[r²SCAN] MnVO4 (Cmmm): net magnetic moment μ = 0.67 μB per atom